Calculated properties

With r2SCAN on HSE06 geometries, we obtain for rhodium substituting for zirconium (Rh$_{Zr}$) in monoclinic zirconia (space group #14) (charge 0, spin 1/2, about C1 symmetry, nucleus: Rh with 6 O at 1.90 to 2.21 Å, part of the defect and with the most spin) (remark: transition-metal guests' couplings missed their lab check; the orbital term is left out, and may be large) an isotropic hyperfine constant a$_{iso}$ of rhodium-103 of 44.0 MHz and an anisotropic ¹⁰³Rh hyperfine constant b (A∥ = a + 2b) of 20.8 MHz.